{"compound": "initially clean Si(100)-p(2×2) with buckled dimers after adsorption of 6.8 HF molecules per nm²", "system": "removal of one surface atom as SiF3(g), simulation cell with a 1.18 nm² cross-section parallel to the surface", "method": "RPBE//r²SCAN+rVV10", "remark": "not checked against measurements; a rebuilt layer, which a real surface needn't reach; an upper bound", "E_removal (easiest site found, any ligands from the surface) [eV]": 2.71}